r2SCAN meta-GGA run on tetragonal Hf2NiTa in #123, (110) slab, 11.0 Å film finished: surface energy = 2.00 J/m2
RS-DDH run on trigonal Hf3S9SeZr2 in #156, Cl_S (site 7 of 9), 1 in 27 finished: calculated electronic gap between occupied and empty levels = 0.000 eV
HSE03 run on tetragonal As2BaFeMn in #119, (100) slab, 5.9 Å film finished: calculated band gap Eg = 0.00 eV
HSE06 hybrid DFT run on Co3PdNi2 in P-6m2, (11-20) surface, 6.3 Å film finished: calculated band gap Eg = 0.00 eV